Simulation summary

* Cd2ZnS3 (P3m1): MACE-MPA-0 (machine-learned potential) elastic stiffness constant C44 13.73 GPa, Poisson's ratio from the Hill-averaged bulk and shear moduli 0.355, polycrystalline longitudinal sound velocity 4.187 km/s, polycrystalline transverse sound velocity 1.985 km/s, Debye temperature from elastic constants 229.9 K